Simulation summary

bare GaN(10-10), surface Ga atom (bonded to 4 N, and to Al of the adsorbate; 1.1 Å below the adsorbate-free surface's top heavy atom) beside reacted AlMe2Cl (split into CH3AlCl (on Ga and N) and CH3 (on Ga)), coverage 1.01 per nm²
functional: r2SCAN+rVV10
remark: other products may be lower
Ga-N bond length (min): 1.88 Å
d_max(Ga–N): 1.99 Å
r(Ga_surf–Al_ads): 2.54 Å